Calculated properties

Hf4CO (P21/c) was studied in r2SCAN+rVV10, where its volume per atom equals 15.6 Å^3/atom.
Within DFT-r2SCAN, DyMoO4Br (P-1) is found to have a volume per atom of 17.6 Å^3/atom.
Ag₂CdSnTe₄ (I-42m, tetragonal) was studied in r2SCAN+rVV10, where its compression modulus equals 44 GPa.
Within DFT-r2SCAN, CuHgInTe3 (Cm) (remark: without scattering by electrons) is found to have a r2SCAN phonon thermal conductivity in the a direction at room temperature from Boltzmann transport theory of 1.65 W m-1 K-1, a lattice thermal cond. κ_latt ∥ b (T = 300 K, r2SCAN, Boltzmann eq.) of 1.91 W m-1 K-1, a κ_L along c at room temperature (r2SCAN-BTE) of 1.58 W m-1 K-1, a r2SCAN-BTE orientationally averaged lattice thermal conductivity at room temperature in the isotopically pure limit of 1.68 W m-1 K-1 and a LTC in the direction of easiest heat flow at room temperature from the phonon Boltzmann equation at the r2SCAN level of 1.91 W m-1 K-1.
wurtzite-stannite Ag₂HgGeS₄ (temperature: 300) was studied in DFT-r2SCAN, where its κ_L along c at room temperature (r2SCAN-BTE) equals 0.39 W m-1 K-1.
Within HSE06+D3, HgSnS3 (Cmc21) is found to have a total magnetic moment per atom of 0.00 μ_B/atom.
Within DFT-r2SCAN, LiSc₂Os (Fm-3m, cubic) is found to have an enthalpy of formation of -0.32 eV/atom.
Within DFT-HSE06, Rb₂GeS₃ (C2/m, monoclinic) is found to have a theoretical smallest valence-to-conduction band separation at the same k-point of 3.51 eV, a density of 2.95 g/cm³ and a ΔE vs. competing phases of -31 meV per atom.
The (100) surface of Ta2VO6 (P42/mnm) was studied in DFT-r2SCAN, where its specific surface energy equals 1.42 J/m2.
Within DFT-PBEsol, Pt is found to have a logarithmic average phonon frequency ω_log of 10.8 meV, a clean-limit London penetration depth of 27 nm, a superconducting coherence length in the clean limit of 605 nm and a product λ⟨ω²⟩ of EPC constant and mean square phonon frequency of 79 meV².
Within DFT-r2SCAN, Hf₃AlC (Cmcm, orthorhombic) is found to have a width of the photon-energy interval showing hyperbolic behaviour of 0.01 eV, a C*_ab of 5, a CIELAB L* of 73, an a* (redness/greenness) of -1, a color coordinate b* of 5 and a minimum principal-axis plasma energy ħω_p,min of 2.53 eV.
Within DFT-r2SCAN, the (101) surface of RbNa2NbO4 (P21/m) (remark: perhaps lowered by a distortion) is found to have a specific surface energy of 0.37 J/m2.